Simulation summary

Compound  Symmetry  System  Theory  Remark  Net spin on the atom (in its Voronoi cell) [electrons]
quartz (SiO2)  P3_221  Cu at the Si position, charge -2, spin 1/2, about C2 symmetry, nucleus: Si with 4 O at 1.56 to 1.65 Å, 3.12 Å from the atom with the most spin, mean of 2 alike  r²SCAN on HSE06 geometries  -  0.003
4H-SiC  P6_3mc  O at the C position complexed with O at the C position, 4H polytype, charge -1, spin 1/2, on the hexagonal site of C and the hexagonal site of C, about C1 symmetry, nucleus: Si with 3 C at 1.94 to 1.98 Å and 1 Si at 2.35 Å, 2.9 Å from the atom with the most spin  DD-PBE0 on HSE06 geometries  -  0.124
beta-Si3N4  P6_3/m  Ga at the Si position, charge 0, spin 1/2, about Cs symmetry, nucleus: Si with 4 N at 1.68 to 1.76 Å, 3.48 Å from the atom with the most spin, mean of 2 alike  r²SCAN on HSE06 geometries  -  0.000
diamond cubic Si  -  substitutional Au complexed with substitutional N, charge +1, spin 1/2, about C1 symmetry, nucleus: Si with 4 Si at 2.32 to 2.36 Å, 6.09 Å from the atom with the most spin  PBEsol on HSE06 geometries  -  0.039
wurtzite ZnO  P63mc  N on O's site next to a vacancy of Zn, charge 0, spin 1/2, about C1 symmetry, nucleus: Zn with 3 O at 1.96 to 2.02 Å and 1 N at 1.99 Å, 1.99 Å from the atom with the most spin  PBEsol on HSE06 geometries  this charge is never the stable one  0.016
zinc-blende SiGe  F-43m  vacancy of Ge next to a vacancy of Si, an ordered alloy, charge -2, spin 1, about Cs symmetry, nucleus: Ge with 4 Si at 2.40 to 2.43 Å, 4.06 Å from the atom with the most spin, mean of 2 alike  PBEsol on HSE06 geometries  not a gapped ground state in this method  0.029
ordered Hf0.5Zr0.5O2  Pc  Ga at the Hf position, polar orthorhombic phase, Hf and Zr in alternate (001) planes, charge -2, spin 1/2, about C1 symmetry, nucleus: Hf with 7 O at 2.01 to 2.28 Å, 3.57 Å from the atom with the most spin  r²SCAN on HSE06 geometries  this charge is never the stable one  0.012
m-HfO2  -  Ti at the Hf position, charge -2, spin 1, about C1 symmetry, nucleus: Hf with 7 O at 2.04 to 2.28 Å, 3.38 Å from the atom with the most spin  PBEsol on HSE06 geometries  -  0.025